Calculations on an In atom (neighbours O at 2.10, 2.15, 2.15 and 2.21 Å; nearest metal In at 2.90 Å; 4.79 Å from the defect) with the most spin in its sphere at an O vacancy holding one H (charge 0; as H on metal; the missing O was bonded to 2 In and 2 Ga; nearest metals Ga at 2.0 Å, In at 2.3 Å, Ga at 2.4 Å, In at 2.4 Å and Ga at 3.4 Å) in amorphous indium gallium oxide with an atomic In:Ga ratio of 3:1 with LAK on r²SCAN geometries (remark: not checked against measurements; a learned potential made the glass; it may ionize in a larger cell; the isotropic part lacks core polarization; this form is never the stable one in HSE06) yield an isotropic hyperfine parameter a for In-115 of 3880 MHz, an A_min(¹¹⁵In) (hyperfine principal value of smallest magnitude) of 3776 MHz, a principal value of A(¹¹⁵In) with the second-largest magnitude of 3778 MHz and a ¹¹⁵In A-tensor principal value (largest by absolute value) of 4086 MHz.